DFT results

| formula | space group | case | functional | result |
|---|---|---|---|---|
| copper tin phosphide Cu4SnP10 | R3m | - | r²SCAN+rVV10 | volume 17.8 Å³/atom |
| Ti4AgGaC2 | P-6m2 | - | r2SCAN | bulk modulus B_0 140 GPa |
| CuInSiS4 | I-4 | - | r2SCAN | volume 21.8 Å³/atom |
| CaScPd2 intermetallic | P4/mmm | (1 1 0) facet | r2SCAN | E_surf 0.97 J/m² |